a Ge dangling bond (backed by two Si and one Ge) with P in place of the Ge near the interface of SiO2 on relaxed Si0.5Ge0.5(001), 0.9 Å into the Si0.5Ge0.5 from interface 1; HISS (remark: one site in one model; not checked against measurements); passivation reaction energy (negative if exothermic) exchanging atoms with black P and Ge (Fermi level at mid-gap of Si0.5Ge0.5) -1.20 eV